Compound	Symmetry	System	Theory	Remark	Result
3C-SiC	No. 216	Ge_Si center	r2SCAN	-	Bader charge of the Ge atom in charge state 0 1.52 e
2H-WSe2	-	Ge_Se center	r2SCAN+rVV10	-	Bader charge of the Ge atom in charge state -1 -0.14 e; Bader charge of the Ge atom in charge state -2 -0.21 e
AlSb	F-43m	Ge on Al's site	r2SCAN+rVV10	this charge state isn't settled	Bader charge of the Ge atom in charge state +1 0.06 e; Bader charge of the Ge atom in charge state -1 0.07 e
Al7BN8	No. 8	Ge_B center, ordered alloy	r2SCAN	this charge state isn't settled	Bader charge of the Ge atom in charge state +1 2.08 e; Bader charge of the Ge atom in charge state -1 1.00 e